{"compound": "chalcopyrite MgSiN2", "space_group": "I-42d, tetragonal", "system": "n-type conduction", "method": "HSE06+SOC", "thermopower S with 1e+18 carriers/cm³ at 600 K [uV/K]": -469, "thermopower S with 1e+19 carriers/cm³ at 600 K [uV/K]": -274, "thermopower S with 1e+20 carriers/cm³ at 600 K [uV/K]": -106}